crystal, symmetry, functional, result, lab value
TiIrGe, Pnma, DFT (r2SCAN), unscreened plasma energy of free electrons 2.59 eV; least unscreened plasma energy over polarisations 2.26 eV; lowest plasmon 21.26 eV; sunlight absorbed by an opaque piece 47 %; daylight through a 10 nm film 21 %; width of hyperbolic range 0.00 eV, -
BaBi2O6, Fddd, hybrid DFT (HSE06), calculated band gap 2.50 eV, BaBi2O6 (P-31m): optical gap 2.6 eV (diffuse reflectance)
Hf3IrAl3Ge2, P-62m, DFT (r2SCAN), energy of formation -0.71 eV/atom, -
NaMn(SeO4)2, C2/m, DFT (r2SCAN), distance to the next valence band of its spin 1.01 eV, -
La3PtAl3Ge2, P-62m, DFT (r2SCAN), quadrupole coupling size (Al) 6.68 MHz; highest NQR line (Al) 2.00 MHz; field gradient Vzz (Ge) -15.3 ×10²¹ V/m²; field gradient's asymmetry (Ge) 0.00; quadrupole coupling size (Ge) 72.3 MHz; highest NQR line (Ge) 12.0 MHz, -
NaReO2F2, Cmcm, DFT (r2SCAN), states at the Fermi level 0.20 per eV per atom, -
C8H11BO4, P-1, r2SCAN+rVV10, field gradient Vzz (B) 2.92 ×10²¹ V/m²; field gradient's asymmetry (B) 0.44; quadrupole coupling size (B) 2.86 MHz; highest NQR line (B) 1.48 MHz, -
AgZn4In, F-43m, DFT (r2SCAN), unscreened plasma energy of free electrons 6.96 eV; lowest plasmon 11.22 eV; plasmonic quality −ε1/ε2 at 633 nm 1.5; sunlight absorbed by an opaque piece 15 %; daylight through a 10 nm film 13 %; mean interband ε2 from 800 to 2500 nm 104, -
NbIrGe, Pnma, hybrid DFT (HSE06), calculated band gap with spin-orbit coupling 0.00 eV, -
V2Al, I4/mmm, DFT (r2SCAN), elastic constant (C11) 190 GPa; elastic constant (C12) 99.1 GPa; elastic constant (C13) 80.8 GPa; elastic constant (C33) 236 GPa; elastic constant (C44) 120 GPa; elastic constant (C66) 127 GPa, -
C6H9NO4, P212121, r2SCAN+rVV10, field gradient Vzz (N) -7.52 ×10²¹ V/m²; field gradient's asymmetry (N) 0.27; quadrupole coupling size (N) 3.72 MHz; highest NQR line (N) 3.04 MHz, -
Sc2ZrInB, P4/mmm, DFT (r2SCAN), field gradient Vzz (B) -0.23 ×10²¹ V/m²; field gradient's asymmetry (B) 0.00; quadrupole coupling size (B) 0.222 MHz; highest NQR line (B) 0.111 MHz, -